Simulation summary

Within PBEsol, rhombohedral strontium hexafluoroplumbate in R-3 is found to have a formation energy from the elements of -2.70 eV/atom. Within r2SCAN+D3(BJ), tetragonal Nb<sub>5</sub>S<sub>2</sub> in I4/mmm is found to have a formation energy from the elements of -0.71 eV/atom. Within PBEsol, orthorhombic In<sub>4</sub>AlPAs<sub>4</sub> in Imm2 is found to have a formation energy from the elements of -0.24 eV/atom. tetragonal SiSeS in P4/mbm was studied in HSE06, where its formation energy from the elements equals 0.33 eV/atom. Within TM, cubic AlPd<sub>3</sub> in Pm-3m is found to have a formation energy from the elements of -0.58 eV/atom. tetragonal Ba<sub>4</sub>SrO<sub>5</sub> in I4/m was studied in SCAN+rVV10, where its formation energy from the elements equals -2.91 eV/atom. Within N12, LaAu6Si2 in P4/mmm is found to have a formation energy from the elements of -0.42 eV/atom. MgZn3Se3Te in P3m1 was studied in LDA (remark: doubtful: it includes the strain energy of another functional's geometry), where its formation energy from the elements equals -0.70 eV/atom.